DFT results

## LaPSe [No. 62]
r²SCAN+rVV10 results
heat of formation: -1.8 eV per atom

## NaTl2F3 [No. 71]
r²SCAN+rVV10 results
heat of formation: -2.2 eV per atom

## La3Al3Si2 [No. 63]
r²SCAN results
heat of formation: -0.6 eV per atom

## Ca3Ag2Al9 [No. 71]
r²SCAN results
heat of formation: -0.3 eV per atom

## Cs3PO3F2 [No. 42]
r²SCAN results
heat of formation: -2.7 eV per atom

## C12H14O2S [No. 4]
r²SCAN+rVV10 results
heat of formation: -0.2 eV per atom

## LaYMg2Au4 [No. 166]
r²SCAN results
heat of formation: -0.8 eV per atom

## LiBiCu2O4 [No. 129]
r²SCAN results
heat of formation: -1.2 eV per atom